Computed values

## H-covered Si(110), band of the bend of GeH bonded to three Si (2 modes per cell) at the reacting site before the step H* + H* → H2(g) (at two bonded surface atoms (Si-H and Ge-H)), 1.3 nm² cell
rev-vdW-DF2 results
remark: not checked against measurements
IR intensity per cell from the dynamic dipole normal to the surface: 1.7 km/mol